Computed values

We ran GGA-PBEsol on Ga5P2Sb3 in R3m and found that its elastic constant C44 is 32.10 GPa, its Poisson's ratio (Hill average) is 0.249, its Vickers hardness (empirical estimate) is 5.498 GPa, its longitudinal speed of sound in a polycrystal is 4.603 km/s, its transverse speed of sound in a polycrystal is 2.661 km/s and its elastic Debye temperature is 300.6 K. When Ga3NAs2 in No. 156 is calculated with PET-OMat-S (machine-learned potential) (remark: without LO-TO splitting), the highest zone-center phonon is 535 cm⁻¹. When TiNbPd2 in No. 123 is calculated with optB88-vdW, the formation energy is -0.4 eV per atom. When 1T-zirconium ditelluride (+3% uniaxial strain along [11-20], other dimensions held) is calculated with LDA, the lowest optical phonon at the zone centre (negative if imaginary) is 102.7 cm⁻¹. We ran GGA-PBEsol on BaNiGa2 in No. 166 and found that its resistivity times mean free path, ρλ (in the basal plane) is 9.958 10⁻¹⁶ Ω m² and its resistivity times mean free path, ρλ (along c) is 18.23 10⁻¹⁶ Ω m². We ran r²SCAN+rVV10 on ordered Zr0.5Ti0.5S2Br2 in No. 5 and found that its formation energy is -1.4 eV per atom. When BaAgBiSe3 in No. 11 is calculated with r²SCAN (remark: doubtful), the hole mass (harmonic mean over directions) is 0.968 m_e. We ran GGA-PBEsol on Sc3Ir3Rh3AlGa2 in Imm2 and found that its volume is 15 Å³ per atom. When LaNiSi2 in No. 166 is calculated with MACE-MPA-0 (machine-learned potential) (remark: without LO-TO splitting), the highest zone-center phonon is 315 cm⁻¹. When Mo2SSe2Te in Pm (-1% biaxial strain in the (001) plane) is calculated with SevenNet-l3i5+D3(BJ) (machine-learned potential), the lowest optical phonon at the zone centre (negative if imaginary) is 83.93 cm⁻¹. When CdZn5Te6 in R3m is calculated with r²SCAN+rVV10, the calculated smallest direct gap is 1.492 eV. We ran LDA on ordered In0.2Al0.8Sb in No. 119 (-0.8% biaxial strain in the (001) plane) and found that its volume is 29 Å³ per atom. When cadmium oxide in No. 225 (-2.4% uniaxial strain along [001], other dimensions held) is calculated with HSE, the calculated band gap is 0.9 eV. When CdO (Fm-3m) is measured, the optical gap is 2.29 eV (polycrystal, direct, Burstein-shifted, electron concentration 0.9 to 1.6e20 cm-3, photocurrent quantum yield spectra). When Nb7Mo in P4/mmm is calculated with GGA-PBEsol (remark: without LO-TO splitting), the highest zone-center phonon is 232 cm⁻¹. When Al3NbO7 in No. 63 is calculated with r²SCAN, the density is 3.479 g/cm³, the mean distance to the nearest neighbour is 1.791 Å, the lattice constant a is 13.19 Å, the lattice constant b is 5.646 Å, the lattice constant c is 7.327 Å and the mean distance from the Al site to its first shell of neighbours is 2.281 Å. When Pb2CdSn2S5 in R-3m (+1.5% biaxial strain in the (0001) plane) is calculated with r²SCAN+rVV10, the volume is 24 Å³ per atom. When Ir2InPb in No. 123 is calculated with vdW-DF-cx, the density of states within about 0.2 eV of the Fermi level is 0.416 states/eV per atom, the mean Fermi velocity is 6.239 10⁵ m/s, the shear modulus (Hill average) is 47.30 GPa, the Young's modulus (Hill average) is 129.9 GPa, the elastic constant C11 is 243.3 GPa and the elastic constant C12 is 107.2 GPa. When RbClF2 in No. 166 (on the lattice of CsClF2) is calculated with r²SCAN+D4, the static dielectric constant is 7. We ran GGA-PBEsol on cubic perovskite BaNbO3 and found that its density of states within about 0.2 eV of the Fermi level is 0.243 states/eV per atom. We ran r²SCAN on ordered Sr0.5Ca0.5La2InN in No. 139 (+1.2% uniaxial strain along [110]) and found that its density of states within about 0.2 eV of the Fermi level is 0.397 states/eV per atom, its energy relative to the unstrained cell is 1.193 meV/atom and its uniaxial stress, positive in tension is 1.197 GPa. We ran SOGGA11 on Zr5Al in No. 65 (on the lattice of Zr5In) (remark: doubtful: the average over energy may be far from the value at the Fermi level itself, and can even change the other way) and found that its density of states within about 0.2 eV of the Fermi level is 1.214 states/eV per atom. When RhRu3 in No. 194 is calculated with r²SCAN, the volume is 14 Å³ per atom. We ran r²SCAN on Rb2ZrCl2Br4 in No. 12 (on the lattice of Rb2TiCl2Br4) and found that its static dielectric constant is 8. When BaLuCuSe3 in No. 63 is calculated with WC, the volume is 25 Å³ per atom. When Ba2NbSnO6 in No. 123 is calculated with HSE, the volume is 14 Å³ per atom. We ran r²SCAN+D3(BJ) on Ba2SiF8 in No. 12 and found that its lowest optical phonon at the zone centre (negative if imaginary) is 51.26 cm⁻¹, its mean electronic relative permittivity is 2.092 and its long-wavelength refractive index (mean over directions) is 1.446. When ZrIn2Al in No. 119 is calculated with GGA-PBEsol, the calculated band gap is 0.0 eV. When Cs2AuAs in No. 63 (-1.5% biaxial strain in the (001) plane) is calculated with AM05, the volume is 36 Å³ per atom. We ran GGA-PBEsol on vanadium disilicide in No. 70 (-1.5% biaxial strain in the (100) plane, other dimensions held) and found that its lowest optical phonon at the zone centre (negative if imaginary) is 204.0 cm⁻¹. When VWS3Se in No. 156 is calculated with rVV10, the density of states within about 0.2 eV of the Fermi level is 0.222 states/eV per atom, the spin polarisation near the Fermi level is -56.61 %, the shear modulus (Hill average) is 30.70 GPa, the Young's modulus (Hill average) is 77.29 GPa, the elastic constant C11 is 184.8 GPa and the elastic constant C12 is 51.24 GPa. We ran r²SCAN+D3(BJ) on TaTe2H in R3m and found that its volume is 20 Å³ per atom. When In2AlBAs4 in Amm2 is calculated with LDA, the formation energy is 0.0 eV per atom.